Within rev-vdW-DF2, a neutral Ba vacancy defect (Vac_Ba) in tetragonal BaSn2Ge2 (I4/mmm) (25-atom cell) is found to have a near-Fermi-level density of states (DOS, window half-width ≈ 0.4 eV) of 0.422 states/eV per atom.